First-principles data

HBr adsorbed on Mo(110) precovered with 8.0 N per nm² (1.12 nm² cell) was studied in RPBE//rev-vdW-DF2 (remark: the same calculation in rev-vdW-DF2 missed its lab check on clean surfaces; it binds differently on the clean surface), where its shift in adsorption energy vs. the clean surface (positive if weaker) equals 0.10 eV. Within RPBE//rev-vdW-DF2, Ru(chd) adsorbed on Ru(0001) precovered with 1.9 C6H6 per nm² (1.59 nm² cell, chd: 1,3-cyclohexadiene) (remark: the same calculation in rev-vdW-DF2 missed its lab check on clean surfaces; the clean surface's cell may differ in width) is found to have a shift in adsorption energy vs. the clean surface (positive if weaker) of 0.92 eV.